hydroxylated monoclinic HfO2(-111) surface (2.3 terminal OH/nm², 2.3 bridging OH/nm²), surface O atom (bonded to 2 Hf, and to Ti of the adsorbate; 0.6 Å below the adsorbate-free surface's top heavy atom) beside intact adsorbed TiCl4, adsorbed at a surface density of 0.76 × 10¹⁴ per cm² by r2SCAN ΔSCF on r2SCAN+rVV10 geometries (remark: its lab check passed, but had no case like this; a bond of the surface opens) → O 1s binding energy (referenced to the vacuum level of the adsorbate-free surface, calibrated to one measured line) 536.09 eV, ΔBE(O 1s) vs. the substrate peak 0.89 eV, O 1s core-level shift excluding final-state screening, relative to the same line of the substrate 1.00 eV, O 1s core-level shift from the substrate line (final-state part only) -0.11 eV
low-cristobalite SiO2 (101) facet terminated by single silanols at 4.9/nm², surface O atom (bonded to Si, and to Hf of the adsorbate; 0.3 Å below the adsorbate-free surface's top heavy atom) beside the adsorbed product of the step O-HfCl3* + NH3 → O-HfCl2(NH2)* + HCl (earlier: HfCl4 binds at O-H and loses Cl as HCl), adsorbed at a surface density of 0.61 × 10¹⁴ per cm² by r2SCAN ΔSCF on r2SCAN+rVV10 geometries (remark: its lab check passed, but had no case like this; the product may have lower forms) → O 1s binding energy (referenced to the vacuum level of the adsorbate-free surface, calibrated to one measured line) 537.17 eV, ΔBE(O 1s) vs. the substrate peak -0.80 eV, O 1s core-level shift excluding final-state screening, relative to the same line of the substrate -0.19 eV, O 1s core-level shift from the substrate line (final-state part only) -0.61 eV
bare amorphous InGaZnO4, surface O atom (bonded to 3 Ga; 1.5 Å below the surface's top heavy atom) by PBEsol ΔSCF on r2SCAN+rVV10 geometries (remark: its lab check passed, but had no case like this; one small patch, and a learned potential made the glass) → vacuum-referenced O 1s core-level binding energy calibrated against one experimental peak 537.20 eV, ΔBE(O 1s) vs. the substrate peak 1.12 eV
hydroxylated α-Al2O3(0001), with 15.3 bridging OH per nm², surface O atom (bonded to 2 H and 2 Al; donating an H bond to I, donating 2 H bonds to O; level with the adsorbate-free surface's top heavy atom) beside reacted HI (split into I (with no bond to the surface) and H (on O)), coverage 0.73 per nm² by HSE06 ΔSCF on r2SCAN+rVV10 geometries (remark: its lab check passed, but had no case like this; other products may be lower) → O 1s binding energy (referenced to the vacuum level of the adsorbate-free surface, calibrated to one measured line) 537.46 eV, ΔBE(O 1s) vs. the substrate peak 3.31 eV
bare TiN(100), O atom (in OH; bonded to H, and to Ti of the surface; donating an H bond to O; one of 2 alike) of reacted H2O2 (split into 2 × OH (on Ti)), coverage 0.86 per nm² by r2SCAN ΔSCF on r2SCAN+rVV10 geometries (remark: its lab check passed, but had no case like this; other products may be lower) → binding energy of the O 1s photoemission line (zero at the Fermi level, calibrated using one measured line) 530.60 eV
TiN(001)/amorphous Al2O3/TiN(001) with an excess of 5.2 O atoms nm⁻², O atom (bonded to 1 Ti at 1.80 Å and 2 Al at 1.88 to 1.96 Å; 1.9 Å into the amorphous Al2O3 from the electrode's outer plane) in a stack by r2SCAN ΔSCF (remark: atoms' shifts narrowly missed their lab check; one small model of the interface; the stack has a lower, rebuilt form; the oxide's binding energies are probably too high) → oxygen 1s photoelectron binding energy E_b below the Fermi level, calibrated to one experimental reference line 529.97 eV
(100) surface of Si0.5Ge0.5 with each dimer capped by OH at silicon and H at germanium, the groups alternating sides along the row, surface O atom (bonded to 2 H; accepting an H bond from O, donating an H bond to O; 0.4 Å above the adsorbate-free surface's top heavy atom) beside reacted H2O2 (split into O (on Si), OH (on Si) and H2O (with OH from the slab, with no bond to the surface)), adsorbed at a surface density of 0.82 × 10¹⁴ per cm² by r2SCAN ΔSCF on r2SCAN+rVV10 geometries (remark: one random arrangement of the alloy; other products may be lower) → O 1s binding energy (referenced to the vacuum level of the adsorbate-free surface, calibrated to one measured line) 537.60 eV
clean (110) surface of NiAl, O atom (bonded to N, and to Al of the surface) of intact adsorbed N2O, adsorbed at a surface density of 1.08 × 10¹⁴ per cm² by RPBE ΔSCF on r2SCAN+rVV10 geometries (remark: its lab check passed, but had no case like this; at best metastable, as a reacted form is lower) → binding energy of the O 1s photoemission line (zero at the Fermi level, calibrated using one measured line) 530.56 eV
bare hexagonal La2O3(0001) surface, O atom (in CH3O; bonded to C, and to 3 La of the surface; accepting an H bond from O) of reacted MeOH (split into CH3O (on La) and H (on La and O)), adsorbed at a surface density of 0.83 × 10¹⁴ per cm² by PBEsol ΔSCF on r2SCAN+rVV10 geometries (remark: its lab check passed, but had no case like this; other products may be lower; a little less sure, as it converged slowly) → O 1s binding energy (referenced to the vacuum level of the adsorbate-free surface, calibrated to one measured line) 535.20 eV
pristine W(110), O atom (in CO; bonded to C, and to 2 W of the surface) of the adsorbed product of the step W(CO)6 → W(CO)5* + CO*, adsorbed at a surface density of 0.88 × 10¹⁴ per cm² by RPBE ΔSCF on r2SCAN+rVV10 geometries (remark: its lab check passed, but had no case like this; the product may have lower forms) → binding energy of the O 1s photoemission line (zero at the Fermi level, calibrated using one measured line) 531.86 eV
0.5 ML O(3-fold hollow)/Mo(110)-(2×1), O atom (in CH3O3S; bonded to S; accepting an H bond from O) of reacted MeSO3H (split into CH3O3S (on Mo) and H (on O)), adsorbed at a surface density of 0.89 × 10¹⁴ per cm² by PBEsol ΔSCF on r2SCAN+rVV10 geometries (remark: its lab check passed, but had no case like this; other products may be lower) → binding energy of the O 1s photoemission line (zero at the Fermi level, calibrated using one measured line) 532.50 eV
p(2×2)-O/Ir(111) (0.25 ML, fcc hollow), surface O atom (bonded to Ir, and to C of the adsorbate; 0.8 Å above the adsorbate-free surface's top heavy atom) beside intact adsorbed CF3COOH, adsorbed at a surface density of 0.98 × 10¹⁴ per cm² by PBEsol ΔSCF on r2SCAN+rVV10 geometries (remark: its lab check passed, but had no case like this; at best metastable, as a reacted form is lower; a bond of the surface opens) → binding energy of the O 1s photoemission line (zero at the Fermi level, calibrated using one measured line) 530.53 eV
Ru(0001)-(2×2) with 0.25 ML of O in hcp sites, surface O atom (bonded to 3 Ru, and to Ru of the adsorbate; 0.1 Å above the adsorbate-free surface's top heavy atom) beside the adsorbed product of the step Ru(EtCp)2 → Ru(EtCp)* + EtCp*, adsorbed at a surface density of 0.99 × 10¹⁴ per cm² by r2SCAN ΔSCF on r2SCAN+rVV10 geometries (remark: its lab check passed, but had no case like this; the product may have lower forms) → binding energy of the O 1s photoemission line (zero at the Fermi level, calibrated using one measured line) 530.46 eV